Computed values

reduced-density amorphous InGaZnO₄ (ρ = 5.53 g cm⁻³), In atom (bonded to 4 O; 3.44 Å from the defect) at an O vacancy holding two H (charge +2; as one H on metal and a hydroxyl; the missing O was bonded to 1 In, 1 Ga and 1 Zn; nearest metals Zn at 1.9 Å, In at 2.1 Å, Ga at 2.7 Å, Zn at 3.4 Å and Zn at 3.4 Å) by DFT-r2SCAN (remark: such values missed their lab check, which had only other elements; a learned potential made the glass) => QCC C_Q for In-115 324 MHz, quadrupolar asymmetry parameter η_Q 0.28
amorphous ternary oxide containing indium and gallium in a mole ratio of 3 to 1, In atom (bonded to 5 O; 3.26 Å from the defect) at an O vacancy holding two H (charge 0; as two H on metals; the missing O was bonded to 3 In; nearest metals In at 1.9 Å, In at 2.1 Å, In at 2.1 Å, In at 3.7 Å and In at 3.7 Å) by HSE06 on r2SCAN geometries (remark: such values missed their lab check, which had only other elements; a learned potential made the glass) => QCC C_Q for In-115 219 MHz
amorphous In-Ga-Zn oxide (In:Ga:Zn = 5:1:6), In atom (bonded to 5 O; 3.32 Å from the defect) at an O vacancy (charge +2; the missing O was bonded to 3 In; nearest metals In at 2.3 Å, In at 2.5 Å, In at 3.0 Å, In at 3.2 Å and In at 3.3 Å) by LAK on r2SCAN geometries (remark: such values missed their lab check, which had only other elements; a learned potential made the glass; includes a lasting rearrangement of the glass) => QCC C_Q for In-115 129 MHz
amorphous ternary oxide containing indium and zinc in a mole ratio of 2 to 1, In atom (bonded to 5 O; 2.58 Å from the defect) at an O vacancy (charge +2; the missing O was bonded to 4 In; nearest metals In at 2.0 Å, In at 2.1 Å, In at 2.3 Å, In at 2.6 Å and In at 3.4 Å) by DFT-r2SCAN (remark: such values missed their lab check, which had only other elements; a learned potential made the glass; the sign means little, as η is near 1) => QCC C_Q for In-115 -164 MHz, quadrupolar asymmetry parameter η_Q 0.93
amorphous ternary oxide containing indium and gallium in a mole ratio of 1 to 1, In atom (bonded to 6 O at 2.13 to 2.25 Å), quenched, defect-free, sample ID 3 by HSE06 on r2SCAN geometries (remark: such values missed their lab check, which had only other elements; a learned potential made the glass) => QCC C_Q for In-115 -105 MHz
In-Ga-Zn oxide (amorphous, 4:1:1 metal atomic ratio), In atom (bonded to 6 O; 3.89 Å from the defect) at an O vacancy (charge +2; the missing O was bonded to 2 In and 1 Ga; nearest metals In at 2.1 Å, In at 2.2 Å, Ga at 2.2 Å, In at 3.2 Å and In at 3.9 Å) by LAK on r2SCAN geometries (remark: such values missed their lab check, which had only other elements; a learned potential made the glass) => QCC C_Q for In-115 -176 MHz
In-Ga-Zn oxide (amorphous, 3:1:2 metal atomic ratio), In atom (bonded to 5 O; 3.02 Å from the defect) at an O vacancy holding two H (charge +2; as one H on metal and a hydroxyl; the missing O was bonded to 4 In; nearest metals In at 2.0 Å, In at 2.2 Å, In at 2.3 Å, In at 2.5 Å and Ga at 3.5 Å) by HSE06 on r2SCAN geometries (remark: such values missed their lab check, which had only other elements; a learned potential made the glass; includes a lasting rearrangement of the glass; the sign means little, as η is near 1) => QCC C_Q for In-115 141 MHz
amorphous ternary oxide containing indium and zinc in a mole ratio of 5 to 1, In atom (bonded to 6 O; 3.98 Å from the defect) at an O vacancy (charge +2; the missing O was bonded to 4 In; nearest metals In at 2.1 Å, In at 2.2 Å, In at 2.4 Å, In at 2.8 Å and In at 3.6 Å) by DFT-r2SCAN (remark: such values missed their lab check, which had only other elements; a learned potential made the glass) => QCC C_Q for In-115 -326 MHz, quadrupolar asymmetry parameter η_Q 0.22
amorphous In-Ga-Zn oxide (In:Ga:Zn = 10:1:1), In atom (bonded to 5 O at 2.10 to 2.18 Å) (the highest in coupling of 3 such), defect-free, quenched sample 2 by HSE06 on r2SCAN geometries (remark: such values missed their lab check, which had only other elements; a learned potential made the glass) => QCC C_Q for In-115 193 MHz
In-Ga-Zn oxide (amorphous, 3:2:1 metal atomic ratio), In atom (bonded to 5 O at 2.04 to 2.23 Å), quenched, defect-free, sample ID 2 by DFT-r2SCAN (remark: such values missed their lab check, which had only other elements; a learned potential made the glass) => QCC C_Q for In-115 -194 MHz, quadrupolar asymmetry parameter η_Q 0.30
amorphous In₂O₃, In atom (bonded to 5 O at 2.04 to 2.22 Å) (the higher in coupling of 2 such), quenched, defect-free, sample ID 1 by LAK on r2SCAN geometries (remark: such values missed their lab check, which had only other elements; a learned potential made the glass) => QCC C_Q for In-115 176 MHz
In-Ga-Zn oxide (amorphous, 2:1:1 metal atomic ratio), In atom (bonded to 5 O; 2.78 Å from the defect) at an O vacancy (charge +2; the missing O was bonded to 3 In and 1 Zn; nearest metals In at 2.1 Å, In at 2.4 Å, Zn at 2.5 Å, In at 2.8 Å and Zn at 3.1 Å) by DFT-r2SCAN (remark: such values missed their lab check, which had only other elements; a learned potential made the glass; includes a lasting rearrangement of the glass) => QCC C_Q for In-115 233 MHz, quadrupolar asymmetry parameter η_Q 0.89